DFT (r2SCAN) run on ordered Ba0.5Sr0.5Mg3 (Amm2) finished: Mg–Mg nearest-neighbor distance = 3.10 Å, minimum strontium–magnesium bond distance d_min = 3.61 Å, minimum barium–magnesium bond distance d_min = 3.64 Å
r2SCAN+rVV10 run on La6MnBi2 (P-62m) finished: average La Bader charge = 0.87 e, average Mn Bader charge = -1.69 e, average Bi Bader charge = -1.76 e
r2SCAN+U+rVV10 run on Ag1 I4 Mn1 Na1 (I-4) finished: enthalpy of formation = -0.79 eV/atom
r2SCAN+rVV10 run on Cu9 In11 Se20 (I-4) finished: electron eff. mass (ab plane) = 1.1 m_e, m_e* along c = 0.98 m_e
DFT (r2SCAN) run on Ga12 Mg3 Sn1 (P4/mmm) finished: resistivity × MFP, worst axis = 10.8 ×10⁻¹⁶ Ω m²
r2SCAN+rVV10 run on C4H10SeSn (P21/c) finished: electron effective mass = 1.60 m_e
DFT (r2SCAN) run on In2 Mg1 Rh2 (Imma) finished: electron occupation of the 4d subshell per rhodium atom = 8.6, Rh 4d-band center vs. E_F (occupied states) = -2.25 eV, electron occupation of the 5s subshell per indium atom = 1.1, In 5s-band center vs. E_F (occupied states) = -6.06 eV, electron occupation of the 5p subshell per indium atom = 2.1, In 5p-band center vs. E_F (occupied states) = -3.28 eV
DFT (r2SCAN) run on Al1 S5 Y6 (C2/m) finished: CIE 1976 lightness = 68, a* = 1, b* coordinate in CIELAB colour space = 5, C* (CIELAB color) = 5